Computed values

RhSn (P6₃/mmc) by PET-OMAD-S (machine-learned potential) -> formation energy per atom -0.49 eV atom⁻¹
ordered Nb₂Se₁.₅S₁.₅ (Pm) by GGA-PBEsol -> formation energy per atom -1.06 eV atom⁻¹
Nb4W2C5 (C2) by r²SCAN -> formation energy per atom -0.47 eV atom⁻¹
Y₃CTe (Cmcm) by HSE (remark: doubtful: it includes the strain energy of another functional's geometry) -> formation energy per atom -0.91 eV atom⁻¹
Pd₃InSn (C2/m) by GGA-PBEsol -> formation energy per atom -0.49 eV atom⁻¹
Co₂PdNi (P3m1) by LDA (remark: doubtful: it includes the strain energy of another functional's geometry) -> formation energy per atom 0.12 eV atom⁻¹
Cd₂SnS₄ (I-4) by GGA-PBEsol -> formation energy per atom -0.50 eV atom⁻¹
Ru5Pt4 (I4/mmm) by mBEEF (remark: doubtful: it includes the strain energy of another functional's geometry) -> formation energy per atom -0.04 eV atom⁻¹
ScSbS₃ (C2/m) by r²SCAN (remark: doubtful: it includes the strain energy of another functional's geometry) -> formation energy per atom -1.10 eV atom⁻¹
Cs2Sr2STe2 (C2/m) by BEEF-vdW -> formation energy per atom -1.49 eV atom⁻¹
Ag₃InAl₂Se₆ (I-4) by LDA (remark: doubtful: it includes the strain energy of another functional's geometry) -> formation energy per atom -0.50 eV atom⁻¹
Rb₂OsO₂F₄ (C2/m) by HSE -> formation energy per atom -2.04 eV atom⁻¹
Hf₆C₅O (C2/m) by r²SCAN -> formation energy per atom -1.47 eV atom⁻¹
Te₂O₃ClF (P1) by r2SCAN+D3(BJ) -> formation energy per atom -1.28 eV atom⁻¹
Ba₄SbBr₅ (C2/m) by PET-MAD-S 1.6 (machine-learned potential) -> formation energy per atom -2.33 eV atom⁻¹
LuScTaNbO₈ (P2) by SevenNet-0 (machine-learned potential) -> formation energy per atom -3.19 eV atom⁻¹
Nb₃ZnMgIn (I4/mmm) by LDA (remark: doubtful: it includes the strain energy of another functional's geometry) -> formation energy per atom 0.01 eV atom⁻¹
MoPt₃Pd₃ (P6₃/m) by vdW-DF3-opt2 -> formation energy per atom -0.20 eV atom⁻¹
Pb₂Cd₂SnSe₅ (R-3m) by PET-OMAD-S (machine-learned potential) -> formation energy per atom -0.49 eV atom⁻¹
In3GaSe4 (Cm), sheet, 1 layer by rVV10 -> formation energy per atom -0.41 eV atom⁻¹
Cu₄In₄Se₅S₃ (Imm2) by GGA-PBEsol -> formation energy per atom -0.44 eV atom⁻¹
Ca₃Hg₂As₃P (Cm) by r²SCAN -> formation energy per atom -0.83 eV atom⁻¹
ordered LaAl₀.₅Ga₀.₅ (Cmcm) by PET-OMAD-S (machine-learned potential) -> formation energy per atom -0.56 eV atom⁻¹
In₂GaP₂As (Cm) by LDA (remark: doubtful: it includes the strain energy of another functional's geometry) -> formation energy per atom -0.24 eV atom⁻¹
Hf₃TiSe₅Te₃ (P3m1) by rVV10 -> formation energy per atom -1.03 eV atom⁻¹
ordered Hg₀.₅Mg₀.₅Se (I-42d) by HSE -> formation energy per atom -0.86 eV atom⁻¹
SrRuGe₃ (P6₃/mmc) by r2SCAN+SOC (remark: doubtful: it includes the strain energy of another functional's geometry) -> formation energy per atom -0.43 eV atom⁻¹
dicobalt silicide (Pnma) by HSE (remark: doubtful: it includes the strain energy of another functional's geometry) -> formation energy per atom -0.24 eV atom⁻¹; vs measured: formation enthalpy -27.6 kcal/mol (Co2Si type, orthorhombic)
Mo2SeTe3 (Pm) by PET-OMat-S (machine-learned potential) (remark: doubtful: it includes the strain energy of another functional's geometry) -> formation energy per atom -0.35 eV atom⁻¹
CaLaZn (I4mm) by BEEF-vdW (remark: doubtful: it includes the strain energy of another functional's geometry) -> formation energy per atom -0.19 eV atom⁻¹
HgZn₄SeTe₄ (R3m) by HSE -> formation energy per atom -0.56 eV atom⁻¹
PbGe₂F₆ (C2/m) by HSE (remark: doubtful: it includes the strain energy of another functional's geometry) -> formation energy per atom -2.22 eV atom⁻¹